{"formula": "anatase-type iridium oxide", "case": "neutral N_i defect, 30-atom cell", "xc": "DFT-r2SCAN", "D(E) averaged from about 0.4 eV below to about 0.4 eV above EF [states/eV per atom]": 0.468}
{"formula": "GeSSe", "sg": "No. 156", "case": "P_S defect (site 1 of 2), 12.5% P", "xc": "PBE+D3(BJ)", "D(E) averaged from about 0.4 eV below to about 0.4 eV above EF [states/eV per atom]": 0.290}
{"formula": "Li2AuGe", "sg": "No. 216", "case": "neutral V_Li defect (next to 4 Ge and 4 Li), 32-atom cell", "xc": "DFT-r2SCAN", "D(E) averaged from about 0.4 eV below to about 0.4 eV above EF [states/eV per atom]": 0.257}
{"formula": "LiFe2ZnAs2", "sg": "No. 99", "xc": "WC", "D(E) averaged from about 0.4 eV below to about 0.4 eV above EF [states/eV per atom]": 0.626}
{"formula": "Nb3Ir", "sg": "Pm-3n", "case": "neutral Ir vacancy, 32-atom cell", "xc": "DFT-r2SCAN", "D(E) averaged from about 0.4 eV below to about 0.4 eV above EF [states/eV per atom]": 0.785}
{"formula": "BaSi2", "sg": "P6/mmm", "case": "Ga substituting for Si, 1 in 24", "xc": "DFT-PBEsol", "remark": "doubtful: the cells may differ in a second way, such as a distortion that only some of them made, so their differences needn't come from the stated change", "D(E) averaged from about 0.4 eV below to about 0.4 eV above EF [states/eV per atom]": 0.495}
{"formula": "AuTl2", "sg": "No. 140", "case": "Pb_Tl defect, 25% Pb", "xc": "DFT-PBE", "D(E) averaged from about 0.4 eV below to about 0.4 eV above EF [states/eV per atom]": 0.433}
{"formula": "Li", "sg": "Im-3m", "xc": "DFT-r2SCAN", "D(E) averaged from about 0.4 eV below to about 0.4 eV above EF [states/eV per atom]": 0.442}